Crystal & Space group & Theory & Energy of formation [eV/atom] \\
\hline
AgY2MnO6 & P21/c & GGA-PBE & -2.3 \\
Ca2Hf3Ta2O13 & P1 & r²SCAN & -3.5 \\
Cr$_{2}$Ta$_{4}$O$_{13}$ & C2/m & GGA-PBE & -2.6 \\
MnRu$_{3}$P$_{2}$ & Pmn2$_{1}$ & LDA & -0.5 \\